CaMg2CrN4 (#31) / r2SCAN with spin–orbit coupling / undoped Seebeck coefficient (a, 900 K): -103 μV/K / undoped Seebeck coefficient (b, 900 K): 702 μV/K / undoped Seebeck coefficient (c, 900 K): -547 μV/K
BiMgO3 (#62) / HSE06 with spin–orbit coupling / undoped Seebeck coefficient (300 K): 7 μV/K / undoped Seebeck coefficient (600 K): 9 μV/K / undoped Seebeck coefficient (900 K): 10 μV/K
SmMgIn (#189) / HSE06 / undoped Seebeck coefficient (a, 300 K): 3 μV/K / undoped Seebeck coefficient (a, 600 K): 3 μV/K / undoped Seebeck coefficient (a, 900 K): -5 μV/K / undoped Seebeck coefficient (c, 300 K): -19 μV/K / undoped Seebeck coefficient (c, 600 K): -31 μV/K / undoped Seebeck coefficient (c, 900 K): -30 μV/K
BaP3 (#12) / HSE06 with spin–orbit coupling / undoped Seebeck coefficient (600 K): -420 μV/K / undoped Seebeck coefficient (900 K): -344 μV/K